Crystal, Space group, lab value, Theory, Result
Al3As4Ga3P2, P3m1, -, GFN1-xTB (tight binding), Hill-averaged shear modulus GH 31.36 GPa; E_VRH 80.29 GPa; elastic stiffness coefficient c11 109.7 GPa; elastic stiffness coefficient c12 45.05 GPa; elastic stiffness coefficient c13 28.28 GPa; elastic stiffness coefficient c33 125.2 GPa
Ge2HfO8Zr, I-4m2, -, SevenNet-l3i5+D3(BJ) (machine-learned potential), Hill-averaged shear modulus GH 84.74 GPa; E_VRH 223.4 GPa; elastic stiffness coefficient c11 363.1 GPa; elastic stiffness coefficient c12 78.05 GPa; elastic stiffness coefficient c13 139.2 GPa; elastic stiffness coefficient c33 430.4 GPa
MnVO4, Cmmm, -, PET-OMat-S (machine-learned potential), Hill-averaged shear modulus GH 95.79 GPa; E_VRH 248.3 GPa
BiSbSe3, R3m, -, PET-OMAD-S+D3(BJ) (machine-learned potential), Hill-averaged shear modulus GH 24.38 GPa; E_VRH 62.80 GPa; elastic stiffness coefficient c11 81.51 GPa; elastic stiffness coefficient c12 27.39 GPa; elastic stiffness coefficient c13 39.28 GPa; elastic stiffness coefficient c33 69.60 GPa
Cd2Hg3SeTe4, Imm2, -, PBEsol, Hill-averaged shear modulus GH 13.89 GPa; E_VRH 37.63 GPa; ν (Hill average) 0.354; longitudinal sound velocity vl (polycrystalline) 2.953 km s⁻¹; polycrystalline transverse sound velocity 1.402 km s⁻¹; Debye temperature from elastic wave velocities 146.0 K
CN4Nb4, I4/m, -, PET-OMAD-S (machine-learned potential), Hill-averaged shear modulus GH 140.2 GPa; E_VRH 356.8 GPa; elastic stiffness coefficient c11 471.8 GPa; elastic stiffness coefficient c12 109.5 GPa; elastic stiffness coefficient c13 145.4 GPa; elastic stiffness coefficient c33 637.0 GPa
HgInAlO4, R3m, -, MACE-MPA-0 (machine-learned potential), Hill-averaged shear modulus GH 33.42 GPa; E_VRH 92.84 GPa; elastic stiffness coefficient c11 186.6 GPa; elastic stiffness coefficient c12 101.3 GPa; elastic stiffness coefficient c13 106.6 GPa; elastic stiffness coefficient c33 270.2 GPa
GeHfSi3Ti, C2, -, SevenNet-l3i5 (machine-learned potential), Hill-averaged shear modulus GH 68.87 GPa; E_VRH 174.6 GPa
Sc4FeCo3Rh4, P2/m, -, PET-OMat-S (machine-learned potential), Hill-averaged shear modulus GH 53.29 GPa; E_VRH 140.8 GPa; highest zone-center phonon frequency of the computed cell 307.7 cm⁻¹; energy relative to the composition-weighted average of ScFeRh and ScCoRh in their Imma forms -4.851 meV atom⁻¹; ν (Hill average) 0.321; longitudinal sound velocity vl (polycrystalline) 5.198 km s⁻¹
BrCd2Cs2I5, I4/mmm, -, PBEsol, Hill-averaged shear modulus GH 10.56 GPa; E_VRH 27.59 GPa; highest zone-center phonon frequency of the computed cell 141.7 cm⁻¹; ν (Hill average) 0.306; longitudinal sound velocity vl (polycrystalline) 2.736 km s⁻¹; polycrystalline transverse sound velocity 1.446 km s⁻¹
Ga2AlAs3, Cc, -, MACE-MPA-0 (machine-learned potential), Hill-averaged shear modulus GH 32.88 GPa; E_VRH 85.61 GPa; highest zone-center phonon frequency of the computed cell 325.2 cm⁻¹; ν (Hill average) 0.302; Vickers hardness predicted by an empirical model 4.964 GPa; longitudinal sound velocity vl (polycrystalline) 5.032 km s⁻¹
AlGa3Se2Te2, Cm, -, PET-OMat-S+D3(BJ) (machine-learned potential), Hill-averaged shear modulus GH 17.71 GPa; E_VRH 44.27 GPa; highest zone-center phonon frequency of the computed cell 374.7 cm⁻¹; energy relative to the composition-weighted average of Al2TeSe and Ga2TeSe in their R3m forms -8.504 meV atom⁻¹
BaCuO6SrW, I-4, -, SevenNet-0 (machine-learned potential), Hill-averaged shear modulus GH 41.99 GPa; E_VRH 112.0 GPa; highest zone-center phonon frequency of the computed cell 763.0 cm⁻¹; ν (Hill average) 0.334; longitudinal sound velocity vl (polycrystalline) 4.923 km s⁻¹; polycrystalline transverse sound velocity 2.458 km s⁻¹
AsCo2KSb, I4mm, -, SevenNet-0 (machine-learned potential), Hill-averaged shear modulus GH 15.74 GPa; E_VRH 41.76 GPa; elastic stiffness coefficient c11 71.20 GPa; elastic stiffness coefficient c12 33.40 GPa; elastic stiffness coefficient c13 31.10 GPa; elastic stiffness coefficient c33 42.17 GPa
Pd, Fm-3m, "shear modulus 43.6 GPa (fcc), Young's modulus 117 GPa (cold worked), C11 234.1 GPa (0 K, adiabatic), C12 176.04 GPa (fcc, single crystal, 300 K, adiabatic), C44 72 GPa (fcc, 300 K), plasma energy 6.5 eV (crystalline, Drude range up to 0.16 eV, damping 0.16 eV, optical)", PBEsol, Hill-averaged shear modulus GH 52.09 GPa; E_VRH 144.2 GPa; elastic stiffness coefficient c11 244.7 GPa; elastic stiffness coefficient c12 187.5 GPa; elastic stiffness coefficient c44 77.73 GPa; directionally averaged bare plasma frequency 7.426 eV
O6SnSr2Zr, Fm-3m, -, rigid-ion Morse (force field), Hill-averaged shear modulus GH 94.83 GPa; E_VRH 239.1 GPa; elastic stiffness coefficient c11 330.8 GPa; elastic stiffness coefficient c12 84.53 GPa; elastic stiffness coefficient c44 79.54 GPa; ν (Hill average) 0.261
CoNiTe4, P-3m1, -, MACE-MPA-0 (machine-learned potential), Hill-averaged shear modulus GH 19.75 GPa; E_VRH 52.09 GPa; elastic stiffness coefficient c11 112.7 GPa; elastic stiffness coefficient c12 48.25 GPa; elastic stiffness coefficient c13 27.99 GPa; elastic stiffness coefficient c33 47.76 GPa
In2O8PV, Amm2, -, PBEsol, Hill-averaged shear modulus GH 45.67 GPa; E_VRH 115.9 GPa; highest zone-center phonon frequency of the computed cell 1076 cm⁻¹; energy relative to the composition-weighted average of InVO4 and InPO4 in their Cmcm forms 15.06 meV atom⁻¹; ν (Hill average) 0.269; longitudinal sound velocity vl (polycrystalline) 5.529 km s⁻¹
Ge2Se3Sn2Te, Cm, -, MACE-MPA-0 (machine-learned potential), Hill-averaged shear modulus GH 13.05 GPa; E_VRH 33.46 GPa; highest zone-center phonon frequency of the computed cell 173.1 cm⁻¹; ν (Hill average) 0.282; longitudinal sound velocity vl (polycrystalline) 2.750 km s⁻¹; polycrystalline transverse sound velocity 1.516 km s⁻¹
Al2CoNi, Pmm2, -, PET-OMat-S (machine-learned potential), Hill-averaged shear modulus GH 64.44 GPa; E_VRH 168.2 GPa; ν (Hill average) 0.305; longitudinal sound velocity vl (polycrystalline) 6.318 km s⁻¹; polycrystalline transverse sound velocity 3.349 km s⁻¹; Debye temperature from elastic wave velocities 481.5 K
Al3GaMg3O12Zn3, Cm, -, MACE-MPA-0 (machine-learned potential), Hill-averaged shear modulus GH 50.63 GPa; E_VRH 137.0 GPa; highest zone-center phonon frequency of the computed cell 739.4 cm⁻¹; energy relative to the composition-weighted average of Zn6GaAl3O12 and Mg6GaAl3O12 in their Cm forms -9.981 meV atom⁻¹; ν (Hill average) 0.353; longitudinal sound velocity vl (polycrystalline) 7.294 km s⁻¹
Mo2TaW, P2/m, -, PET-OMat-S (machine-learned potential), Hill-averaged shear modulus GH 98.12 GPa; E_VRH 260.1 GPa; ν (Hill average) 0.326
NbW2Mo3C6, P3m1, -, PET-MAD-S 1.6 (machine-learned potential), Hill-averaged shear modulus GH 186.7 GPa; E_VRH 462.3 GPa; elastic stiffness coefficient c11 541.7 GPa; elastic stiffness coefficient c12 166.7 GPa; elastic stiffness coefficient c13 135.6 GPa; elastic stiffness coefficient c33 699.4 GPa
Al2CuPt, P4/mmm, -, PET-OMat-S (machine-learned potential), Hill-averaged shear modulus GH 44.23 GPa; E_VRH 120.9 GPa; elastic stiffness coefficient c11 231.5 GPa; elastic stiffness coefficient c12 81.87 GPa; elastic stiffness coefficient c13 140.4 GPa; elastic stiffness coefficient c33 170.8 GPa